First-principles data

Within HSE06 on r²SCAN geometries, an O atom (bonded to 3 In and 1 Zn; to 3 In without the defect; 3.33 Å from the defect) at interstitial H (charge -1; as H on metal; nearest metals Zn at 1.6 Å, Ga at 1.7 Å, Ga at 3.2 Å, Ga at 3.5 Å and Zn at 3.6 Å) in amorphous InGaZnO_x (In/Ga/Zn molar ratio 2/3/1) (remark: such values missed their lab check; a learned potential made the glass; usually not the lowest form at this charge) is found to have a nuclear quadrupole coupling constant C_Q of ¹⁷O of 1.61 MHz.